- MnSn2 (I4/mcm), (100) surface, ending in Sn over Mn: DFT-r2SCAN work function Φ 4.33 eV
- Sb3Se4 (C2/m), (20-1) surface plane, top layer Sb, then Se: r2SCAN+rVV10 azimuthally averaged tensile surface stress 0.6 N/m
- (GaxRh1−x)2Se3 (x = 0.875) (Cc), random mixed crystal: DFT-r2SCAN V/N 25.1 Å^3/atom
- Ga4MgO7 (C2/c), Dy atom occupying a Mg lattice site: r2SCAN with HSE06 band edges (remark: 4f levels left out) E(+/0) - E_VBM 4.47 eV, E_CBM - E(+/0) 0.04 eV
- Cd3ZnSe4 (P-43m), (100) surface, ending in half a plane of Cd over 2 Se, from the bulk band edges: DFT-HSE06 ionization potential (IP) 5.90 eV
- Mn3Sc2W (C2/m), (001) surface plane, top layer a half-occupied layer of Mn, then Sc: DFT-r2SCAN work function Φ 3.02 eV
- Ag2AlInTe4 (I-4), Te vacancy, at the allowed chemical potentials that minimize its formation energy: r2SCAN+rVV10 with HSE06 band edges E_form at the VBM (q = +2) 1.59 eV, E_form at the VBM (q = 0) 2.09 eV, E_form at the VBM (q = -1) 2.93 eV, E_form at the VBM (q = -2) 4.15 eV, E_form at the VBM (q = -3) 6.14 eV, E_form at the VBM (q = -4) 7.89 eV
- monoclinic zirconium(IV) oxide (P21/c), complex formed by an Al atom occupying a Zr lattice site and a Ca atom occupying a Zr lattice site: DFT-r2SCAN (remark: the host may rearrange around Al_Zr–Ca_Zr(0); the host may rearrange around Ca_Zr(0)) E_b (positive if bound) for Al_{Zr} (q = 0) + Ca_{Zr} (q = 0) ⇌ (Al_{Zr}–Ca_{Zr}) (q = 0) 1.08 eV
- barium ditelluride (Pnma), (210) surface plane, top layer Ba, then 2 Te: r2SCAN+rVV10 work function Φ 4.06 eV
- B8Nb7Ru6 (P6/m), (11-20) surface plane, top layer Nb (out of NbB), then Nb, B (out of NbB) and Ru: DFT-r2SCAN azimuthally averaged tensile surface stress 1.7 N/m
- BaF2O7Si2Y2 (P-1), Al atom occupying a Si lattice site, 2i Wyckoff site with reduced coordinates (0.27, 0.93, 0.22): r2SCAN with HSE06 band edges (remark: further charges may be stable) E(0/-) - E_VBM 1.45 eV, E_CBM - E(0/-) 5.48 eV
- Ba4Cu6La2O13 (Fmmm), neutral La vacancy, La-rich limit: DFT-r2SCAN defect formation enthalpy ΔH_f 11.29 eV